DFT results

Formula	Symmetry	Method	Remark	Result
Li2TiO3	C2/m	r2SCAN	-	oxidation limit against Li 3.62 V; reduction limit against Li 0.32 V; capacity for Li of the first step of oxidation 488 mAh/g; capacity for Li of the first step of reduction 81 mAh/g; width of the voltage window against Li 3.31 V
Li$_2$PdCr$_2$O$_8$	P$\bar{1}$, No. 2	r2SCAN	-	oxidation limit against Li 4.00 V; reduction limit against Li 4.00 V; capacity for Li of the first step of oxidation 49 mAh/g; capacity for Li of the first step of reduction 57 mAh/g
Li$_3$AlTeO$_6$	C2, No. 5	r2SCAN	the crystal is unstable	oxidation limit against Li 3.48 V; reduction limit against Li 3.12 V